First-principles data

Formula & Symmetry & Theory & Result \\
\hline
MnZnMg2O4 & I-42m & r²SCAN+U & formation energy -2.36 eV/atom \\
RbSc(SeO3)2 & P63mc & r²SCAN & shear modulus μ 24.5 GPa; modulus of elasticity 60.9 GPa; negative ratio of transverse to axial strain 0.24; density 3.80 g/cc; modulus of hydrostatic compression 25.7 GPa; universal anisotropy factor A_U 4.0 \\